Simulation summary

According to PBEsol ΔSCF on r2SCAN+rVV10 geometries, a surface Al atom (bonded to F and 3 N; 1.7 Å below the adsorbate-free surface's top heavy atom; one of 2 alike) beside reacted HBr (split into Br (on Al) and H (on F)) on AlN(0001), with three F for every four top Al atoms (coverage 1.00 per nm²) (remark: its lab check passed, but had no case like this; the slab has an unscreened polarization field; the slab's own field lowers the top's lines by roughly 0.55 eV against the substrate's; its calibration, in a metal, may not carry over; other products may be lower) has an Al 2p3/2 core ionization energy (relative to the vacuum level of the surface with no adsorbate, calibrated using one experimental peak) of 79.61 eV.